AlTi7N8 (Fm-3m) was studied in r²SCAN, where its ε1 at 633 nm equals -7.9 and its imaginary relative permittivity (2nk) at 633 nm equals 3.2.

Within r²SCAN, Au2Ga3Al (P-4m2) is found to have an ε1 at 633 nm of -4.4 and an imaginary relative permittivity (2nk) at 633 nm of 13.

Within r2SCAN+rVV10, La3PSe2 (C2/m) is found to have an ε1 at 633 nm of 2.1 and an imaginary relative permittivity (2nk) at 633 nm of 1.4.

Within r²SCAN, PdInSb (F-43m) is found to have an ε1 at 633 nm of 11 and an imaginary relative permittivity (2nk) at 633 nm of 26.

Within r²SCAN, Ni4GaAl (C2/m) is found to have an ε1 at 633 nm of -6.4 and an imaginary relative permittivity (2nk) at 633 nm of 13.

YMgRh4Al2 (P4/mmm) was studied in r²SCAN, where its ε1 at 633 nm equals -1.5 and its imaginary relative permittivity (2nk) at 633 nm equals 22.

Within r²SCAN, Zr3Rh2Ir (Cmmm) is found to have an ε1 at 633 nm of -4.7 and an imaginary relative permittivity (2nk) at 633 nm of 10.

Within r²SCAN, YHfSn (P4/nmm) is found to have an ε1 at 633 nm of 4.5 and an imaginary relative permittivity (2nk) at 633 nm of 19.

Within r²SCAN, BaGa3Sn (I4mm) is found to have an ε1 at 633 nm of 2.5 and an imaginary relative permittivity (2nk) at 633 nm of 28.

SrIrPt (Imma) was studied in r²SCAN, where its ε1 at 633 nm equals -13 and its imaginary relative permittivity (2nk) at 633 nm equals 23.

Within r2SCAN+rVV10, CuHfSnS3 (Pmma) is found to have an ε1 at 633 nm of 8.4 and an imaginary relative permittivity (2nk) at 633 nm of 5.7.

Within r²SCAN, TaNi3Zn2 (P4/mmm) is found to have an ε1 at 633 nm of -8.5 and an imaginary relative permittivity (2nk) at 633 nm of 18.

Within r²SCAN, HfGe (P63/mmc) is found to have an ε1 at 633 nm of 4.0 and an imaginary relative permittivity (2nk) at 633 nm of 18.

BaCu2Sb2 (I4/mmm) was studied in r²SCAN, where its ε1 at 633 nm equals 8.4 and its imaginary relative permittivity (2nk) at 633 nm equals 17.

Ca2Ir3Ge4 (Cmce) was studied in r²SCAN, where its ε1 at 633 nm equals 1.3 and its imaginary relative permittivity (2nk) at 633 nm equals 15.

Zr3NiCuAuAl3 (P-6) was studied in r²SCAN, where its ε1 at 633 nm equals 0.13 and its imaginary relative permittivity (2nk) at 633 nm equals 22.

Within r²SCAN, LaRhAl4Ge2 (P4/mmm) is found to have an ε1 at 633 nm of 1.1 and an imaginary relative permittivity (2nk) at 633 nm of 25.

Within r²SCAN, TiNbMoAl (P4mm) is found to have an ε1 at 633 nm of 9.2 and an imaginary relative permittivity (2nk) at 633 nm of 34.

Within r²SCAN, MoMnRhGe (F-43m) is found to have an ε1 at 633 nm of 18 and an imaginary relative permittivity (2nk) at 633 nm of 28.

Within r²SCAN, Pd8PtAl2 (C2/m) is found to have an ε1 at 633 nm of -11 and an imaginary relative permittivity (2nk) at 633 nm of 23.

Within r²SCAN, Hf2InB (R-3m) is found to have an ε1 at 633 nm of 5.6 and an imaginary relative permittivity (2nk) at 633 nm of 15.

Within r²SCAN, Rh4Pt3Zn (C2/m) is found to have an ε1 at 633 nm of -27 and an imaginary relative permittivity (2nk) at 633 nm of 26.

Within r²SCAN, Ir3PdSn4 (P2/m) is found to have an ε1 at 633 nm of -7.5 and an imaginary relative permittivity (2nk) at 633 nm of 17.

Ag8Zn4Bi (I4/mmm) was studied in r²SCAN, where its ε1 at 633 nm equals -7.9 and its imaginary relative permittivity (2nk) at 633 nm equals 29.

Sc4SnN2S (P-6m2) was studied in r²SCAN, where its ε1 at 633 nm equals 1.4 and its imaginary relative permittivity (2nk) at 633 nm equals 11.

Within r2SCAN+rVV10, Nb2PdSe4S2 (C2/m) is found to have an ε1 at 633 nm of 12 and an imaginary relative permittivity (2nk) at 633 nm of 8.6.

Within r²SCAN, Pd5Sn (C2/m) is found to have an ε1 at 633 nm of -8.9 and an imaginary relative permittivity (2nk) at 633 nm of 19.

Within r²SCAN, Mn4Al11 (P-1) is found to have an ε1 at 633 nm of 10 and an imaginary relative permittivity (2nk) at 633 nm of 25.

Y2Ni3P4 (P-4m2) was studied in r²SCAN, where its ε1 at 633 nm equals 2.4 and its imaginary relative permittivity (2nk) at 633 nm equals 14.

Y2MnFe (R3m) was studied in r2SCAN+rVV10, where its ε1 at 633 nm equals 0.01 and its imaginary relative permittivity (2nk) at 633 nm equals 16.

Within r²SCAN, CaCu2Ge2 (P4/nmm) is found to have an ε1 at 633 nm of -10 and an imaginary relative permittivity (2nk) at 633 nm of 7.9.

Within r²SCAN, Ta9Nb2 (C2/m) is found to have an ε1 at 633 nm of -3.9 and an imaginary relative permittivity (2nk) at 633 nm of 7.2.